DFT results

Crystal, System, Method, Remark, Additional specific resistance due to the solute [fΩ m²], Resistance-area product [fΩ m²], R̄ [%], Landauer G/A [×10¹⁵ S/m²]
θ-CuAl₂ symmetric tilt grain boundary (112)[11̄0] with substitutional Ni on Al sites, 1.21 solute atoms per nm², PBEsol + Landauer transport, the same calculation in r2SCAN missed its lab check on pure metals' clean boundaries; may include another fault beside the boundary; a lower structure may exist; may not be converged, 0.091, 0.606, 38.4, 0.6331
Al at the Σ9 (114)[1-10] symmetric tilt grain boundary in bcc W, "substituting for W, 4.69 solute atoms per nm²", r2SCAN + Landauer transport, this method missed its lab check on pure metals' clean boundaries; may not be converged, 0.47, 1.79, 60.9, 0.3401